Computed values

Q: What does r2SCAN-D4//ωB97X-D3(BJ) give for the reactant complex of the gas-phase ligand exchange ScBr3 + Al(CH3)2Cl → ScBr2Cl + Al(CH3)2Br (singlet) (remark: not checked against measurements)?
A: The enthalpy relative to the separated reactants at 298 K is -129.8 kJ mol⁻¹.

Task: estimate the RPBE//rev-vdW-DF2 result for CH2OH(a) → CH2(a) + OH(a) on the (110) face of CsCl-prototype RuSi terminated by both Ru and Si (remark: not checked against measurements).
Answer: energy of reaction with all species adsorbed separately -0.42 eV

Q: What does r2SCAN-D4//ωB97X-D3(BJ) give for the gas-phase dissociative ionization e⁻ + Zn(dmae)2 → Zn(dmae) + dmae⁺ (rearranged) + 2 e⁻ (dmae: 2-dimethylaminoethoxo) (remark: not checked against measurements)?
A: The 0 K thermochemical limit for the reaction is 9.08 eV.

Task: estimate the r2SCAN-D4//ωB97X-D3(BJ) result for the gas-phase dissociative ionization e⁻ + MoO2(NMe2)2 → MoO2(NMe2)⁺ + NMe2 + 2 e⁻ (remark: not checked against measurements).
Answer: 0 K thermochemical limit for the reaction 11.12 eV